Simulation summary

Calculations on interstitial H paired with Ti substituting for Ru in Ru [No. 194] (96-site supercell, 4.28 Å apart, sharing 1 host neighbour, H beside 6 Ru) with r²SCAN yield a change in relaxation volume upon pair formation of -0.1 Å³, a largest shift in position of any host atom of 0.04 Å, a Ti Bader charge of 1.43 e, a shortest Ti-Ru interatomic distance of 2.66 Å, a displacement of Ti from the ideal lattice site of 0.00 Å and a H Bader charge of -0.20 e.
With HSE06, we obtain for silicon-site manganese in zinc-blende GeSi [No. 216] (an ordered alloy, charge -1, spin 2, about Cs symmetry, nucleus: Si with 4 Ge at 2.39 to 2.41 Å, 3.94 Å from the atom with the most spin, mean of 2 alike) (remark: may be spin-contaminated) a spin-up minus spin-down electron count in the atom's Voronoi cell of -0.012 electrons, a s contribution to the site's PAW-sphere spin magnetisation of 0.002 electrons, a spin-up minus spin-down p occupation in the atom's PAW sphere of -0.003 electrons and a d contribution to the site's PAW-sphere spin magnetisation of -0.002 electrons.
With r²SCAN, we obtain for a V_O–F complex near the interface of Al$_{2}$O$_{3}$ with As-terminated In$_{0.5}$Ga$_{0.5}$As(001) (2.8 Å into the amorphous Al2O3 from interface 1, the upper As-terminated (001) face of In0.5Ga0.5As against Al2O3) (remark: one site in one model; not checked against measurements) an energy of reaction for passivation, with the atomic chemical potential fixed by F$_{2}$ molecules and E$_{F}$ at the centre of the In$_{0.5}$Ga$_{0.5}$As band gap (negative if energy is released) of -5.40 eV and a passivation ΔE (exothermic negative) for reaction with HF giving off 1/2 H$_{2}$, Fermi level at gap center of In$_{0.5}$Ga$_{0.5}$As of -2.59 eV.
With r²SCAN, we obtain for interstitially incorporated Ni in amorphous Ta$_{3}$N$_{5}$ (charge +2, mean over cells' lowest sites) (remark: this method missed its lab check; a learned potential made the glass) a distance from Ni to its nearest neighbor of 1.96 Å.